First-principles data

rev-vdW-DF2 run on bare m-ZrO2(-111) surface, ordered monolayer of the carboxylic acid C12H24O2 (R-COOH → RCOO* + H*, R = undecyl, H* on a surface anion), grafting density 2.25 molecules/nm², 1 per simulation cell (remark: this kind of calculation missed its lab check; such tilts were far too large) finished: polar angle of the tail axis measured from the substrate normal = 68 deg